Calculated properties

Within transition-state theory with Eckart tunneling on CCSD(T)//ωB97X-D3(BJ), the gas-phase insertion pathway from GeH4 + SiF2 to GeH3SiHF2 (remark: the same calculation in ωB97M-V missed its lab check on rates; may be far slower at low pressure; its basis overbinds saddles with such heavy atoms, so the barrier is probably too low) is found to have a log₁₀ of the second-order rate constant (cm³ molecule⁻¹ s⁻¹) in the infinite-pressure limit at 100 °C of -31.9, a log₁₀ of the second-order rate constant (cm³ molecule⁻¹ s⁻¹) in the infinite-pressure limit at 200 °C of -27.8, a log₁₀ of the second-order rate constant (cm³ molecule⁻¹ s⁻¹) in the infinite-pressure limit at 300 °C of -25.1 and a log₁₀ of the second-order rate constant (cm³ molecule⁻¹ s⁻¹) in the infinite-pressure limit at 400 °C of -23.2.
Within HSE, Ti on Hf's site next to a vacancy of O in HfSiO4 [I41/amd] (charge -2, spin 1, about Cs symmetry, nucleus: O with 1 Si at 1.69 Å and 2 Hf at 2.14 to 2.22 Å, 3.97 Å from the atom with the most spin) is found to have a smallest-magnitude principal value of the ¹⁷O hyperfine tensor of 3.57 MHz, an oxygen-17 hyperfine interaction tensor eigenvalue with the middle absolute value of 3.98 MHz, a largest-magnitude principal value of the ¹⁷O hyperfine tensor of 4.34 MHz and a core correction A_1c to the ¹⁷O Fermi-contact hyperfine coupling of -0.12 MHz.